DFT results

When Pd8BiP3 (Cm) is calculated with r2SCAN meta-GGA (remark: doubtful: the cell and its end members may not have kept one structure), the mixing enthalpy with respect to Cmc21 Pd2P and Cmc21 Pd2Bi is -25.04 meV atom⁻¹.